gas-phase dissociative electron attachment e⁻ + Si(CH2Ph)(OMe)3 → Si(CH2Ph)(OMe)2⁻ + OCH3 / r2SCAN-D4//ωB97X-D3(BJ) (remark: not checked against measurements) / thermochemical threshold energy at 0 K: 3.58 eV
gas-phase ion-pair formation e⁻ + furan → C4H3O⁺ (SMILES [c]1ccoc1) + H⁻ + e⁻ / CCSD(T)//ωB97X-D3(BJ) (remark: not checked against measurements) / thermochemical threshold energy at 0 K: 13.40 eV
gas-phase ion-pair formation e⁻ + Hhfac → CF3C(O)CHC(CF2)OH⁺ + F⁻ + e⁻, parent molecule: hexafluoroacetylacetone (enol) / PBE0-D3(BJ)//ωB97X-D3(BJ) (remark: not checked against measurements) / thermochemical threshold energy at 0 K: 10.01 eV
the gas-phase dissociative ionization e⁻ + InHFCl → InFCl + H⁺ + 2 e⁻ / B2GP-PLYP-D3(BJ)//ωB97X-D3(BJ) (remark: not checked against measurements) / thermochemical threshold energy at 0 K: 16.35 eV
gas-phase dissociative electron attachment e⁻ + GeH2MeCl → GeH2Me⁻ + Cl / CCSD(T)//ωB97X-D3(BJ) (remark: not checked against measurements) / thermochemical threshold energy at 0 K: 2.83 eV
gas-phase ion-pair formation e⁻ + GeMe2(CF3) → GeMe(CF3)⁻ + CH3⁺ + e⁻ / B2GP-PLYP-D3(BJ)//ωB97X-D3(BJ) (remark: not checked against measurements) / thermochemical threshold energy at 0 K: 10.44 eV
gas-phase dissociative ionization e⁻ + TaF5(PMe3) → TaF4(PMe3) + F⁺ + 2 e⁻ / r2SCAN-D4//ωB97X-D3(BJ) (remark: not checked against measurements) / thermochemical threshold energy at 0 K: 23.85 eV
gas-phase dissociative electron attachment e⁻ + PCl2(NEtMe) → PCl2 + NEtMe⁻ / B2GP-PLYP-D3(BJ)//ωB97X-D3(BJ) (remark: not checked against measurements) / thermochemical threshold energy at 0 K: 2.51 eV
dissociative ionization of gas-phase CH3CHF2 by electron impact to give CH3CHF⁺ + F + 2e⁻, parent molecule: 1,1-difluoroethane / CCSD(T)//ωB97X-D3(BJ) / thermochemical threshold energy at 0 K: 13.06 eV
gas-phase dissociative ionization e⁻ + norbornadiene → C7H7 (SMILES C1=CC2C=C[C]1C2) + H⁺ + 2 e⁻, parent molecule: bicyclo[2.2.1]hepta-2,5-diene / ωB97M-V//ωB97X-D3(BJ) / thermochemical threshold energy at 0 K: 18.12 eV
gas-phase ion-pair dissociation e⁻ + SeOF4 → SeF4⁺ + O⁻ + e⁻ / PBE0-D3(BJ)//ωB97X-D3(BJ) (remark: not checked against measurements) / thermochemical threshold energy at 0 K: 12.67 eV
gas-phase EI fragmentation pathway TaO(NH2)2 + e⁻ → Ta(NH2)2 + O⁺ + 2e⁻ / ωB97M-V//ωB97X-D3(BJ) (remark: not checked against measurements) / thermochemical threshold energy at 0 K: 21.88 eV
gas-phase dissociative electron attachment e⁻ + SiI(OMe)2 → Si(OMe)2 + I⁻ / CCSD(T)//ωB97X-D3(BJ) (remark: not checked against measurements) / thermochemical threshold energy at 0 K: -1.73 eV
Br atom elimination from MnBr(CO)2 upon gas-phase electron capture to leave the Mn(CO)2⁻ anion / CCSD(T)//ωB97X-D3(BJ) (remark: not checked against measurements; a ground state's spin is unsure) / thermochemical threshold energy at 0 K: 3.09 eV
H atom elimination from TiH2F2 upon gas-phase electron capture to leave the TiHF2⁻ anion / r2SCAN-D4//ωB97X-D3(BJ) (remark: not checked against measurements) / thermochemical threshold energy at 0 K: 1.48 eV
gas-phase ion-pair dissociation e⁻ + HfCl3(OSiH3) → HfCl2(OSiH3)⁺ + Cl⁻ + e⁻ / PBE0-D3(BJ)//ωB97X-D3(BJ) (remark: not checked against measurements) / thermochemical threshold energy at 0 K: 8.96 eV
gas-phase dissociative ionization e⁻ + SnMe3(NHtBu) → SnMe3⁺ + NHtBu + 2 e⁻ / B2GP-PLYP-D3(BJ)//ωB97X-D3(BJ) (remark: not checked against measurements) / thermochemical threshold energy at 0 K: 9.38 eV
gas-phase dissociative electron attachment e⁻ + CuCp(CNMe) → Cu(CNMe)⁻ (as loosely held pieces) + Cp, CNMe: methyl isocyanide / PBE0-D3(BJ)//ωB97X-D3(BJ) (remark: not checked against measurements) / thermochemical threshold energy at 0 K: 2.86 eV
gas-phase dissociative ionization e⁻ + Ge(OH)(hfac) → Ge(OH) + hfac⁺ (rearranged) + 2 e⁻, hfac: hexafluoroacetylacetonato / ωB97M-V//ωB97X-D3(BJ) (remark: not checked against measurements) / thermochemical threshold energy at 0 K: 14.19 eV
gas-phase dissociative electron attachment e⁻ + SnH(NMe2) → SnH + NMe2⁻ / CCSD(T)//ωB97X-D3(BJ) (remark: not checked against measurements) / thermochemical threshold energy at 0 K: 2.27 eV
gas-phase dissociative ionization e⁻ + YH(vinyl)2 → Y(vinyl)2 + H⁺ + 2 e⁻ / CCSD(T)//ωB97X-D3(BJ) (remark: not checked against measurements) / thermochemical threshold energy at 0 K: 16.71 eV
gas-phase dissociative ionization e⁻ + BMe(OMe) → B(OMe)⁺ + CH3 + 2 e⁻ / ωB97M-V//ωB97X-D3(BJ) (remark: not checked against measurements) / thermochemical threshold energy at 0 K: 11.34 eV
the gas-phase ion-pair formation e⁻ + BF3(thf) → BF3⁻ + THF⁺ + e⁻, thf: tetrahydrofuran / r2SCAN-D4//ωB97X-D3(BJ) (remark: not checked against measurements) / thermochemical threshold energy at 0 K: 10.04 eV
gas-phase dissociative ionization e⁻ + InMe2(GeH3) → InMe2⁺ + GeH3 + 2 e⁻ / PBE0-D3(BJ)//ωB97X-D3(BJ) (remark: not checked against measurements) / thermochemical threshold energy at 0 K: 8.39 eV
dissociative ionization of gas-phase HOCO by electron impact to give CO2⁺ + H + 2e⁻, parent molecule: hydroxyformyl radical / PBE0-D3(BJ)//ωB97X-D3(BJ) (remark: not checked against measurements) / thermochemical threshold energy at 0 K: 13.62 eV
gas-phase ion-pair dissociation e⁻ + WSCl4 → WCl4⁺ + S⁻ + e⁻ / CCSD(T)//ωB97X-D3(BJ) (remark: not checked against measurements; some of this molecule's thresholds have a large triples correction) / thermochemical threshold energy at 0 K: 10.20 eV
dissociative ionization of gas-phase CuF2 by electron impact to give CuF⁺ + F + 2e⁻ / PBE0-D3(BJ)//ωB97X-D3(BJ) (remark: not checked against measurements) / thermochemical threshold energy at 0 K: 14.08 eV
dissociative ionization of gas-phase GeH(OH)2 by electron impact to give Ge(OH)2⁺ + H + 2e⁻ / PBE0-D3(BJ)//ωB97X-D3(BJ) (remark: not checked against measurements) / thermochemical threshold energy at 0 K: 10.68 eV
gas-phase ion-pair dissociation e⁻ + TeH(SiH3) → Te(SiH3)⁺ + H⁻ + e⁻ / B2GP-PLYP-D3(BJ)//ωB97X-D3(BJ) (remark: not checked against measurements) / thermochemical threshold energy at 0 K: 10.58 eV
gas-phase dissociative electron attachment e⁻ + Ta(NtBu)(NH2)3 → Ta(NH2)3 + NtBu⁻ / r2SCAN-D4//ωB97X-D3(BJ) (remark: not checked against measurements) / thermochemical threshold energy at 0 K: 5.85 eV
gas-phase dissociative ionization e⁻ + BiPh3 → BiPh2⁺ + Ph + 2 e⁻ / PBE0-D3(BJ)//ωB97X-D3(BJ) (remark: not checked against measurements) / thermochemical threshold energy at 0 K: 9.25 eV
gas-phase dissociative ionization e⁻ + ZnMe2(py) → ZnMe2 + pyridine⁺ + 2 e⁻, py: pyridine / ωB97M-V//ωB97X-D3(BJ) (remark: not checked against measurements) / thermochemical threshold energy at 0 K: 9.50 eV